Computed values

Compound & Space group & Theory & Lowest q = 0 optical phonon frequency ν$_{opt}$ (minus sign if imaginary) [1/cm] \\
\hline
AlGa$_{7}$As$_{2}$Sb$_{6}$ & R3m, rhombohedral & PET-MAD-S 1.6 (machine-learned potential) & 25.47 \\